Calculated properties

At the HSE06 level, BiNi2InO6 [R3, no. 146] shows a max abs(m) in Ni atomic spheres of 1.70 μ_B.